Simulation summary

With PBEsol, we obtain for EuPb [P4/mmm] an intrinsic resistivity at 300 K of 35.0 μΩ·cm.